| Formula | Space group | System | Method | Remark | Result | observed |
|---|---|---|---|---|---|---|
| Fe2Te | P-3m1, trigonal | freestanding sheet, 2-layer slab | HSE06+D3(BJ) | - | calculated E_g 0.0 eV | - |
| Zr3SSe4Te | P3m1, trigonal | I-on-S substitution, 1/4 substitution | r²SCAN+D3(BJ) | - | electronic DOS in a window of about ±0.4 eV centered on the Fermi energy 0.247 states/eV per atom | - |
| Ga5PAs3Sb | Cm | (010) surface, 8.1 Å film | HISS+SOC | doubtful: it includes the strain energy of another functional's geometry | surface energy σ 0.7 J/m² | - |
| TaCo5 | Cmmm, orthorhombic | - | PET-OMat-S (machine-learned potential) | - | lowest Γ-point phonon frequency excluding acoustic modes (imaginary reported as negative) 128.2 cm⁻¹ | - |
| CoRuNi2Si2 | Pmn21 | - | vdW-DF-C09 | doubtful | formation enthalpy -0.5 eV/atom | - |
| BaYMn4P4 | P4/mmm | - | LDA | - | electronic DOS in a window of about ±0.4 eV centered on the Fermi energy 0.653 states/eV per atom; spin polarization ratio near the Fermi energy -22.73 %; largest local spin magnetic moment μ_spin 1.733 Bohr magnetons | - |
| Ga5As2Sb3 | Cm | - | r²SCAN | - | lattice parameter along the a axis 13.92 Å; unit-cell parameter b 4.214 Å; lattice parameter c 10.30 Å | - |
| HfGe5N8 | R-3m | O substituting for N (next to 4 Ge), 1 in 16 | r²SCAN | - | calculated width of the largest electronic gap close to E_F 0.928 eV; calculated HOMO-LUMO energy gap ΔE_HL 0.000 eV | - |
| BaYAgTe3 | Cmcm, orthorhombic | Cs-on-Ba substitution, 1/6 substitution | HSE06 | doubtful: a missing or small moment may come from starting with too little spin, or none | calculated width of the largest electronic gap close to E_F 1.400 eV; calculated HOMO-LUMO energy gap ΔE_HL 0.000 eV | - |
| MgZrAg | P4/nmm, tetragonal | - | LDA | - | calculated E_g 0.0 eV | - |
| In3AlP2Sb2 | Amm2, orthorhombic | neutral P antisite on the Sb site (next to 4 In), relative to the pure elements, supercell of 32 atoms | r²SCAN | - | E_f -0.6 eV | - |
| PtFeO2 | R-3m, rhombohedral | (11-20) slab, 4.2-Å-thick slab | HSE06 | doubtful: the run may have ended in a false, metastable or unconverged electronic or spin state | net magnetization 0.9 μB/atom | - |
| Ta2O5 | Pbam | - | rSCAN | - | calculated E_g 3.1 eV | Ta2O5 (phase not stated): band gap 3.9 eV |
| Y3Ag2Al | P4/mmm, tetragonal | - | r²SCAN | - | lattice parameter along the a axis 3.607 Å; lattice parameter c 10.95 Å; volumetric mass density 5.938 g cm⁻³; ⟨d_NN⟩ 3.124 Å; mean interatomic distance between aluminum and its 8 nearest neighbouring atoms 3.135 Å | - |
| Ta5W3 | P4/mmm, tetragonal | - | r²SCAN | - | electronic DOS in a window of about ±0.4 eV centered on the Fermi energy 0.880 states/eV per atom | - |
| PdNiF6 | R-3, rhombohedral | (11-20) slab, 9.8-Å-thick slab | PBEsol+U | - | E_vac − E_CBM 7.3 eV | - |